Computed values

HSE06 hybrid DFT predicts that Zn2Rh2NbHf7 (P4mm, No. 99) (middle pair) (remark: doubtful: it includes the strain energy of another functional's geometry) has an energy change ΔE on forming the pair from isolated defects of 0.016 eV. GGA-PBEsol predicts that CrPd5Au6 (Immm) (remark: not the ground state; without LO-TO splitting) has an ω_max(Γ) of 202 1/cm. N12 predicts that a Ga5Co2Ba(010) slab (Immm, No. 71) (10.3 Å thick film) has a work function of 3.4 eV. GGA-PBEsol gives zinc incorporated on the aluminum sublattice (Zn_Al) in AlRuMo (I4mm, No. 107) (1/9 substitution) a DOS within ~0.4 eV of EF of 0.526 states/eV per atom.